Compound	Space group	System	Theory	Remark	Result
monoclinic Pt6NiPdSi8	Pm, #6	-	PBEsol	-	formation energy from the elements -0.66 eV atom⁻¹
EuAlGa3	I4mm	-	PET-OMat-S (machine-learned potential)	-	K0 56 GPa
trigonal ordered Al0.5Ga0.5BP2	P3m1, #156	neutral Al_B (site 1 of 2), supercell of 32 atoms	PBEsol	doubtful	theoretical widest gap in the density of states around EF 0.361 eV; theoretical occupied-unoccupied gap 0.361 eV
trigonal Co2Pd	P-3m1, #164	Ga_Co, 12.5% Ga doping, in-plane biaxial strain of -1%, (0001) orientation (pseudocubic {111})	PBEsol	-	DOS near EF (about ±0.4 eV) 1.093 states/eV per atom; spin polarisation near the Fermi level -57.55 %; net magnetic moment of the simulation cell (spin only) 11.82 μ_B; largest single-site spin moment (m_max) 1.666 μ_B
Ni2CuAl3	Cmmm	(010) surface, 18.4 Å film	MACE-MPA-0 (machine-learned potential)	-	surface energy 1.46 J m⁻²
tetragonal ordered Sr0.5Ca0.5	P4/mmm, #123	(1 1 0) facet, slab thickness = 8.6 Å	PET-OMAD-S+D3(BJ) (machine-learned potential)	-	surface energy 0.51 J m⁻²
ZrO2	-	slab model of the (001) surface, roughly 8 Å in thickness, outermost Zr sites occupied by Ge	PBEsol	-	theoretical minimum direct band gap 2.584 eV
orthorhombic ordered W0.5Mo0.5Se2	Pmmn, #59	2D form, 2 ML	LDA	-	cleaving energy 0.30 J m⁻²
Fe3Sn	Fm-3m	(110) surface, 4.2 Å film	RPBE	doubtful: it includes the strain energy of another functional's geometry	surface energy 1.45 J m⁻²
trigonal ordered In0.25Ga0.75Te0.5Se0.5	P3m1, #156	neutral v_Te (next to 3 Ga), supercell of 32 atoms	PBE+D3(BJ)	-	mean outward relaxation of the nearest neighbours around the defect -0.236 angstrom; largest displacement magnitude among host-lattice atoms 0.248 angstrom
orthorhombic RuNiGe2	Pmn21, #31	(1 0 0) facet, slab thickness = 4.7 Å	PBEsol	-	E_vac − EF 4.71 eV
orthorhombic ordered Ta0.5Nb0.5C	Pmma, #51	Sn_Nb, substituted fraction x = 1/8	RPBE	-	DOS near EF (about ±0.4 eV) 0.381 states/eV per atom
TiSi	-	slab model of the (010) surface, roughly 7 Å in thickness, outermost Si sites occupied by Al	HSE03	doubtful: this k-mesh is coarse for a metal	E_vac − EF 4.28 eV
LaY5Nb2O14	C2/m	-	MACE-MPA-0 (machine-learned potential)	-	K0 133 GPa
rhombohedral CoNi	R-3m, #166	(11-20) facet, slab thickness = 4.9 Å	r2SCAN+rVV10	doubtful	spin polarisation near the Fermi level -73.03 %
monoclinic ordered Mg0.2Cd0.4Zn0.4S	Cm, #8	neutral Cd_Zn (site 1 of 2), 30-atom supercell, referenced to the pure elements	PET-OMAD-S (machine-learned potential)	-	formation energy E_f 0.27 eV